Calculated properties

rev-vdW-DF2 predicts that SiHI₂ on EtCp-precovered (1.9 nm⁻²) Co/Si-terminated CoSi(100) (supercell area of 1.56 nm²) has a minimum bond length from adsorbed-species iodine to surface cobalt of 2.62 Å, a minimum bond length from adsorbed-species silicon to surface cobalt of 2.21 Å, a max. I-Si bond length (adsorbate) of 2.86 Å and a d(Si–H) in the adsorbate of 1.50 Å.